First-principles data

Task: estimate the ωB97M-V/SMD//B3LYP-D4 with no outer waters result for the aqueous conversion of [In(C2H3N3)(OH)(H2O)4]²⁺ (octahedral, singlet, ligand bound by 1 ring N, protonated at ring N) to [In(C2H3N3)(OH)(H2O)5]²⁺ (pentagonal bipyramidal, singlet, ligand bound by 1 ring N, protonated at ring N) (balanced by liquid water; ligand, in any protonation state: 1,2,4-triazole) (remark: not checked against measurements).
Answer: standard Gibbs energy change at 25 °C 6.3 kJ/mol

Task: estimate the LC-ωPBE-D3(BJ)/SMD//B3LYP-D4 with no outer waters result for the aqueous conversion of [NbO(O2)(OH)(H2O)3] (distorted pentagonal bipyramidal, singlet, ligand bound by 2 O) to [Nb(O2)(OH)3(H2O)] (trigonal prismatic, singlet, ligand bound by 2 O) (balanced by liquid water; ligand, in any protonation state: peroxide) (remark: not checked against measurements).
Answer: standard Gibbs energy change at 25 °C -9.5 kJ/mol

Q: What does r²SCAN-D4/SMD//B3LYP-D4 with no outer waters give for the aqueous conversion of [Cd(HO2)(H2O)5]⁺ (octahedral, singlet, ligand bound by 1 O, protonated at O) to [Cd(HO2)(H2O)4]⁺ (trigonal bipyramidal, singlet, ligand bound by 1 O, protonated at O) (balanced by liquid water; ligand, in any protonation state: peroxide) (remark: not checked against measurements; a structure keeps a stray imaginary mode)?
A: The standard Gibbs energy change at 25 °C is 9.2 kJ/mol.

Task: estimate the r²SCAN-D4/SMD//B3LYP-D4 with no outer waters result for the aqueous conversion of [Sn(HPO4)(H2O)3] (distorted seesaw, singlet, ligand bound by 1 phosphoryl O, protonated at phosphoryl O) to [Sn(H2PO4)(OH)(H2O)2] (seesaw, singlet, ligand bound by 1 phosphoryl O, protonated at phosphoryl O ×2) (balanced by liquid water; ligand, in any protonation state: phosphate) (remark: not checked against measurements).
Answer: standard Gibbs energy change at 25 °C -2.1 kJ/mol